compound & symmetry & case & theory & ionisation energy [eV] \\
\hline
Na$_3$AlS$_3$(10$\bar{2}$) & P2$_1$/c & outermost layer Na, subsurface Na and 2 S, from the bulk band edges & hybrid DFT (HSE06) & 4.98 \\
ordered Mg$_{0.25}$Zn$_{0.75}$O(010) & Cm & outermost layer MgZn$_3$O$_4$, subsurface MgZn$_3$O$_4$, from the bulk band edges & hybrid DFT (HSE06) & 6.81 \\
C$_{10}$H$_{18}$O$_4$Sn$_2$(011) & P$\bar{1}$ & outermost layer 2 H, subsurface H (out of H$_2$C$_2$O), C (out of H$_2$C$_2$), C (out of H$_2$C), a half layer of H, SnH$_2$, a half layer of H, H, 2 H (out of H$_2$C), H$_2$C (out of H$_2$C$_2$), HC$_2$O (out of H$_2$C$_2$O), H and HO, from the bulk band edges & r2SCAN+rVV10 & 4.76 \\
MgMnGa$_4$Se$_8$(100) & P$\bar{4}$ & outermost layer Se, subsurface a half layer of Se and MnGa$_2$, from the bulk band edges & hybrid DFT (HSE06) & 7.11 \\